RPBE gives the Ir-rich antiphase boundary on (1 1 1) with displacement vector 1/2[1 -1 1] in CsCl-type IrAl (remark: not checked against measurements) an antiphase boundary energy (at the chemical potential of elemental Al) of 2.777 J/m².